First-principles data

Q: What does r2SCAN+rVV10 give for wurtzite GaN with 25% Mg and 8.33% W on the cation sublattice (0 GPa, Ga$_{32}$Mg$_{12}$W$_4$N$_{48}$ quasirandom supercell, single configuration)?
A: The ⟨u⟩ is 0.3794.